[r2SCAN] Mg₅Si [Cmcm, no. 63]: net moment = 0.00 μB/atom
[r2SCAN+U] ScCrO4 [I41/amd]: net moment = 0.17 μB/atom
[r2SCANh] Bi2WO6 [Pca21]: net moment = 0.00 μB/atom
[r2SCAN] GeVO₄ [Cmmm, no. 65]: net moment = 0.00 μB/atom
[HSE06] Be₆Al₂O₉ [P31m, no. 157]: net moment = 0.00 μB/atom
[r2SCAN+rVV10] Ta₃Al₃Bi₄ [P2₁/c, no. 14]: net moment = 0.00 μB/atom
[r2SCAN+rVV10] AgSn2Bi3 [R3m]: net moment = 0.00 μB/atom
[r2SCAN+rVV10] CuNi₄Se₅ [Cmc2₁, no. 36]: net moment = 0.00 μB/atom
[r2SCAN+U] AgV2O5 [Pmmn]: net moment = 0.00 μB/atom
[r2SCAN] CsCrN₂ [Fd3̄m, no. 227]: net moment = 0.25 μB/atom
[r2SCAN+rVV10] InGa3Se6 [Pc]: net moment = 0.00 μB/atom
[r2SCAN+rVV10] Fe₂NbN₂ [P3̄, no. 147]: net moment = 0.00 μB/atom